Calculated properties

NV (charge state −1) in diamond with a C-13 isotope fraction of 1.4% under an applied strain of (−1.8, −1.8, −1.8)%
functional: r2SCAN hyperfine tensors in a cluster-correlation expansion (single nuclei)
FID time T2*: 0.785 µs